Calculated properties

When the tetragonal (P42/nmc) phase of HfO2 doped with Mg on 6.25% of cation sites, with 3.12% of the O sites vacant for charge compensation (in-plane lattice fixed to the polar phase's (111) plane at +2% biaxial strain, most stable orientation of this phase, one Hf30Mg2O62 special quasirandom structure) is calculated with r2SCAN+rVV10 (remark: the tetragonal cell is distorted, and is tetragonal only on average), the average dynamical charge of Mg, Born (transverse) is 2.23 e, the average dynamical charge of Hf, Born (transverse) is 5.13 e and the average dynamical charge of O, Born (transverse) is -2.55 e.
We ran r2SCAN+rVV10 on monoclinic (P21/c) Hf0.5Zr0.5O2 with Mg on 3.12% of the cation sites and compensating vacancies on 1.56% of the O sites (clamped to the polar phase's (111) plane at 0% biaxial strain, in its own lowest orientation, one quasi-random Zr16Hf15MgO63 cell) (remark: the monoclinic phase is strongly distorted) and found that its average dynamical charge of Mg, Born (transverse) is 2.29 e, its average dynamical charge of Hf, Born (transverse) is 5.20 e, its average dynamical charge of Zr, Born (transverse) is 5.28 e and its average dynamical charge of O, Born (transverse) is -2.62 e.
When the tetragonal (P42/nmc) phase of ZrO2 doped with Mg on 3.12% of cation sites, with 1.56% of the O sites vacant for charge compensation (in-plane lattice fixed to the polar phase's (001) plane at -2% biaxial strain, most stable orientation of this phase, one Zr31MgO63 special quasirandom structure) is calculated with r2SCAN+rVV10, the average dynamical charge of Mg, Born (transverse) is 2.33 e, the average dynamical charge of Zr, Born (transverse) is 5.43 e and the average dynamical charge of O, Born (transverse) is -2.71 e.